Simulation summary

r2SCAN+rVV10 gives tetragonal Li8Sb2Se (I4/mmm, No. 139) a magnetization M of 0.00 μB/atom. r2SCAN gives NaGaH4 (P6222) a magnetization M of 0.00 μB/atom. r2SCAN+rVV10 gives Cs4FeS5 (P-1) a magnetization M of 0.00 μB/atom. r2SCAN gives hexagonal Zr5Pt3 (P63/mcm, No. 193) a magnetization M of 0.00 μB/atom. r2SCAN+U gives monoclinic MnRhO3 (C2, No. 5) a magnetization M of 0.00 μB/atom. r2SCAN predicts that tetragonal Li2ThMn4Ge4 (I4/mmm, No. 139) has a magnetization M of 0.00 μB/atom. r2SCAN gives Th2Cu2ZnGe (P-6m2) a magnetization M of 0.00 μB/atom. r2SCAN predicts that monoclinic WReNi2Ir2 (P21/m, No. 11) has a magnetization M of 0.00 μB/atom. r2SCAN gives rhombohedral CsAsF6 (cesium hexafluoroarsenate) (R-3m, No. 166) a magnetization M of 0.00 μB/atom. r2SCAN gives tetragonal SrLaCd (P4/mbm, No. 127) a magnetization M of 0.00 μB/atom. PBE gives orthorhombic Sc2TiB5 (Cmcm, No. 63) a magnetization M of 0.00 μB/atom. r2SCAN predicts that Ce2Mg8As7 (R-3m) (remark: the magnetic order is undecided) has a magnetization M of 0.00 μB/atom.